First-principles data

[optB88-vdW on rev-vdW-DF2 geometries] bare α-Al2O3(0001), ordered monolayer of the thiol C6H6S (R-SH → RS* + H*, R = phenyl, H* on a surface anion), 2.56 molecules per nm², 1 per cell (remark: this kind of calculation missed its lab check; such changes were mostly too negative): WF shift vs. uncoated substrate (flat-band vacuum-level step) = -0.51 eV